{"compound": "Ga16 Ni7 Ti6", "space_group": "Fm-3m", "system": "at p = 6 GPa", "method": "PBE", "electronic density of states near the Fermi level (within about 0.4 eV) [states/eV per atom]": 0.435}
{"compound": "Al1 B1 N2", "space_group": "P3m1", "method": "PBEsol", "directional harmonic mean hole mass ⟨1/mh*⟩⁻¹ [mₑ]": 0.830}